DFT results

With HSE06 on r2SCAN geometries, we obtain for an O atom (bonded to 3 In and 1 Zn; 3.35 Å from the defect) at an O vacancy (charge +2; the missing O was bonded to 2 In and 1 Zn; nearest metals In at 2.2 Å, Zn at 2.3 Å, In at 2.4 Å, Ga at 3.2 Å and In at 3.5 Å) in a-InGaZnO₄ (low density, 4.75 g/cc) (remark: such values missed their lab check; a learned potential made the glass; includes a lasting rearrangement of the glass) a ¹⁷O QCC (C_Q) of -2.50 MHz.